## NbVMo (space group I4mm)
r2SCAN results
maximum ρλ over the transport axes: 9.25 ×10⁻¹⁶ Ω m²